CsHS3 [P21] | HSE06 (remark: without LO-TO splitting) | highest Γ-point phonon frequency 2197 cm^-1
ZnPbPAs [R3m] | PBEsol | atomic volume 25 Å^3/atom
CsK2F3 [P-3m1] | HSE06 | calculated direct band gap 7.787 eV
AgAlS2 [P3m1], +3.38% shear deformation between [0001] and [11-20] | vdW-DF3-opt2 | energy difference ΔE with respect to the unstrained lattice 1.260 meV/atom | shear stress 0.731 GPa